DFT results

With hybrid DFT (HSE06), we obtain for Ag2AuPt [C2/m, #12] (remark: doubtful: it includes the strain energy of another functional's geometry) a ΔE_f of -0.1 eV atom⁻¹. Calculations on AlPt8 [I4/mmm, #139] with PET-OMat-S (machine-learned potential) yield a ΔE_f of -0.3 eV atom⁻¹. Calculations on LaMg2Zn4 [I4/mmm, #139] with PBEsol+D3(BJ) (remark: doubtful: it includes the strain energy of another functional's geometry) yield a ΔE_f of -0.2 eV atom⁻¹. Calculations on Al3C2NTi9 [P-3m1, #164] with PET-OMat-S (machine-learned potential) yield a ΔE_f of -0.7 eV atom⁻¹. With DFT (r2SCAN), we obtain for CaRu2SO5 [Cm] (remark: doubtful: it includes the strain energy of another functional's geometry) a ΔE_f of -1.4 eV atom⁻¹. With hybrid DFT (HSE06), we obtain for Pb3Se2Sn2Te3 [C2/m, #12] (remark: doubtful: it includes the strain energy of another functional's geometry) a ΔE_f of -0.4 eV atom⁻¹. With DFT (PBEsol), we obtain for Ga3SiTi4Zn4Zr4 [I222, #23] a ΔE_f of -0.4 eV atom⁻¹. With DFT (LDA), we obtain for BrCl3Cs4I4Sn2 [C2/m, #12] a ΔE_f of -1.8 eV atom⁻¹.